Computed values

monoclinic ordered Mg0.6Zn0.2Cd0.2 in Cm
functional: DFT (r2SCAN)
crystal density: 4.006 g cm⁻³
⟨dNN⟩: 2.734 Å
mean Zn–neighbor distance (10 nearest neighbors): 2.910 Å
mean Cd–neighbor distance (10 nearest neighbors): 2.927 Å

orthorhombic TiCoMo in Imma
functional: DFT (r2SCAN)
crystal density: 7.826 g cm⁻³
⟨dNN⟩: 2.610 Å
cell length a: 4.921 Å
unit-cell edge length b: 4.987 Å
c: 7.012 Å
average of the 6 shortest interatomic distances from the Co site: 2.483 Å